trigonal In3AsSb2 in P-3m1, +0.8% uniaxial strain along [0001]
functional: DFT-PBEsol
average DOS within approximately ±0.4 eV of the Fermi level: 0.526 states/eV per atom